Simulation summary

Compound & Space group & Case & Method & Remark & Surface energy [J/m2] \\
\hline
TaAs(110) surface & No. 109 & 7.3-Å-thick slab & MACE-MPA-0+D3(BJ) (machine-learned potential) & - & 2.41 \\
HfSiO & P4/nmm & (100) surface, 6.5 Å film & DFT-PBE & - & 1.07 \\
Li2SnN2 & P-3m1 & (10-11) surface, 7.6 Å film & DFT-PBE & - & 0.72 \\
rutile VO$_2$(001) surface & - & 5.7-Å-thick slab & DFT (LDA) & doubtful: it includes the strain energy of another functional's geometry & 1.55 \\
karrooite (MgTi$_2$O$_5$) & - & (001)-oriented surface, 5.0-Å-thick slab & DFT-PBE & doubtful: it includes the strain energy of another functional's geometry & 1.13 \\
Fe$_4$Co(100) surface & No. 12 & 10.4-Å-thick slab & EAM (force field) & - & 1.65 \\
TiMoSi$_2$(100) surface & No. 31 & 7.9-Å-thick slab & WC & doubtful: it includes the strain energy of another functional's geometry & 2.11 \\
Ca$_2$PbO$_4$(010) surface & No. 55 & 5.0-Å-thick slab & DFT-PBE & - & 1.02 \\
FeB-type LaSi(010) surface & - & 4.0-Å-thick slab & DFT-PBE & doubtful: it includes the strain energy of another functional's geometry & 0.86 \\
InGaSbAs(11$\bar{2}$0) surface & No. 156 & 4.3-Å-thick slab & DFT-PBEsol & - & 0.34 \\
RuNiSi$_2$(100) surface & No. 4 & 4.6-Å-thick slab & WC & doubtful: it includes the strain energy of another functional's geometry & 2.63 \\
GaAlN$_2$(11$\bar{2}$0) surface & No. 160 & 4.7-Å-thick slab & PBE+D4 & doubtful: it includes the strain energy of another functional's geometry & 2.55 \\
baddeleyite-type NbNO(001) surface & - & 10.2-Å-thick slab & DFT-PBEsol & - & 1.63 \\
Co2NiSi6 & I4/mmm & (100) surface, 7.6 Å film & r²SCAN+rVV10 & doubtful: it includes the strain energy of another functional's geometry & 2.09 \\
SnP(11$\bar{2}$0) surface & No. 164 & 6.2-Å-thick slab & BLYP & doubtful: it includes the strain energy of another functional's geometry & 0.26 \\
CuSn$_4$(110) surface & No. 68 & 11.1-Å-thick slab & PBE+D3 & doubtful: it includes the strain energy of another functional's geometry & 0.69 \\